Simulation summary

DFT (r2SCAN) predicts that germanium-tellurium-selenium glass (33 at.% Ge, 31 at.% Te and 36 at.% Se) (remark: a learned potential made the glass) has a static relative permittivity of 14.0.